Calculated properties

formula & space group & system & method & remark & result \\
\hline
Ge2AsP & - & Si substituting for As (site 3 of 3) in a sheet, 11.1% Si & DFT-PBE & doubtful & ionization potential 5.4 eV \\
cubic NaAg$_3$Li$_4$S$_4$ & P$\bar{4}$3m & Pb substituting for Li (Pb$_\text{Li}$) (site 1 of 2), 12.5% Pb & DFT-HSE06 & - & calculated maximum bandgap in the neighbourhood of the Fermi energy 1.579 eV; calculated E$_{LUMO}$ − E$_{HOMO}$ 0.000 eV \\
orthorhombic ordered W$_{0.5}$Mo$_{0.5}$N & Imm2 & - & DFT-PBEsol & - & formation energy -0.4 eV atom⁻¹ \\
cubic ordered Zn$_{0.25}$Cd$_{0.75}$Se & P$\bar{4}$3m & - & PBE+D3(BJ) & - & highest Γ-point phonon frequency of the simulation cell 218.0 1/cm; formation energy referenced to the F$\bar{4}$3m phases of CdSe and ZnSe 3.912 meV atom⁻¹ \\
trigonal RuCo$_3$Ni$_2$ & P3m1 & - & vdW-DF2 & - & DOS within ~0.2 eV of E$_F$ 1.139 states/eV per atom; spin polarisation of the electronic states near the Fermi level -49.91 %; highest spin magnetic moment among all atomic sites 1.659 μ_B \\
rhombohedral ordered CdSe$_{0.5}$Te$_{0.5}$ & R3m & neutral Cd vacancy (V$_\text{Cd}$) (next to 1 Se and 3 Te), 28-atom cell, from the pure elements & DFT-PBEsol & doubtful & energy of formation 2.3 eV \\
HfTiGe2Si2 & C2 & (100) surface, 8.8 Å film & optB86b-vdW & - & workfunction 4.3 eV \\
hexagonal MoSeTe & P$\bar{6}$m2 & neutral Mo vacancy (V$_\text{Mo}$) (next to 6 Te), 24-atom cell, from the pure elements & PBE+D3(BJ) & - & energy of formation 2.9 eV \\
bcc Fe & Im$\bar{3}$m & (110) facet, 8.0 Å film & DFT-PBE & - & net magnetization 2.5 μB per atom \\
rhombohedral ordered Hf$_{0.5}$Ti$_{0.5}$CoSb & R3m & (11$\bar{2}$0) facet, 8.4 Å film & PET-OMat-S (machine-learned potential) & - & E$_{surf}$ 1.7 J m⁻² \\
cubic Te & Pm$\bar{3}$m & (111) facet, 14.5 Å film & DFT (LDA) & - & E$_{surf}$ 0.5 J m⁻² \\
rhombohedral WSSe & R3m & two-dimensional (2D) nanosheet, 2 layers & DFT-r2SCAN & doubtful & EA 4.6 eV \\